Calculated properties

Compound & Method & Activation barrier from the adsorbed reactant [eV] \\
\hline
bond scission of adsorbed CHCHC(C)O that gives CCHC(C)O* and H* on ruthenium (10$\bar{1}$5) & RPBE//rev-vdW-DF2 & 0.31 \\
bond scission of adsorbed CHNH that gives CNH* and H* on molybdenum (321) & RPBE//rev-vdW-DF2 & 0.61 \\